Calculated properties

PBEsol predicts that Mn$_{5}$FeGe$_{2}$ (Amm2, No. 38) has a lattice constant a of 4.102 Å, a lattice constant b of 5.096 Å, a lattice constant c of 8.778 Å, a density of 8.612 g/cm³, a mean distance to the nearest neighbour of 2.469 Å and a shortest distance from Mn to its first shell of neighbours of 2.445 Å.

EDIP (force field) predicts that silicon-III (-2% biaxial strain in the (001) plane) has an energy relative to the unstrained cell of 2.992 meV/atom and a mean in-plane stress, positive in tension of -1.357 GPa.

LDA predicts that B1 zirconium monocarbide has a density of states within about 0.2 eV of the Fermi level of 0.156 states/eV per atom and a mean Fermi velocity of 5.589 10⁵ m/s.

MACE-MPA-0 (machine-learned potential) predicts that an ultrathin sheet of GeBiSbS$_{4}$ (+0.5% biaxial strain in its plane) has an energy relative to the unstrained cell of 0.317 meV/atom and a mean in-plane stress, positive in tension of 0.519 N/m.

AM05 gives ZrTaSi$_{2}$ (Pmm2, No. 25) (on the lattice of TiTaSi2) a density of states within about 0.2 eV of the Fermi level of 0.489 states/eV per atom and a mean Fermi velocity of 5.843 10⁵ m/s.

PBE gives KGdCr$_{2}$O$_{6}$ (P4/mmm, No. 123) (-4.5% biaxial strain in the (001) plane, other dimensions held) a magnetic moment of 1.10 μB/atom.

MACE-MPA-0+D3(BJ) (machine-learned potential) gives YGa$_{2}$AlO$_{6}$ (R3, No. 146) a volume of 10.4 Å³/atom.

MS2 gives TaSbO5 (I4mm) a theoretical band gap of 2.25 eV.